DFT results

Within ωB97M-V//r2SCAN+rVV10, the reaction AlBr3* → Al vacancy + AlBr3(g) at a top Al atom (originally bonded to 3 F and 3 O) on F-terminated α-Al2O3(0001) (10.2 F/nm²) (surface: rebuilt, cell area: 1.37 nm²) (remark: not checked against measurements; a state may be metastable; the starting site has a lower form; the surface has many rebuilt forms, and lower ones may exist) is found to have a desorption energy of the volatile etch product of 4.29 eV.

Cd-substituted ZnO in the rocksalt structure (Cd cation-site fraction 50%) (no applied stress, one SQS realization with cell contents Zn24Cd24O48) was studied in DFT (LDA) (remark: not checked against measurements; an electronic state is unsure), where its lattice parameter a equals 4.454 Å.

Within scalar-relativistic LDA, the isolated neutral Rb–Nb diatomic system (lowest unrestricted SCF solution located) (remark: unlike r2SCAN's) is found to have a net unpaired electron count at an internuclear distance of 2.2 Å of 4.

The ligand transfer F* + Hacac → acac* + HF, which hands acac to the added Zr atom (originally bonded to 6 F) on β-ZrF4(100) with one extra ZrF4 unit (surface area of 1.54 nm² per cell) was studied in r2SCAN+rVV10 (remark: not checked against measurements; a surface atom is also pulled from its site), where its overall reaction energy, separated reactants to separated products equals -0.57 eV, its reaction energy from the separated reactants to the adsorbed products, before desorption equals -1.35 eV and its ΔE_des of the gaseous product equals 0.78 eV.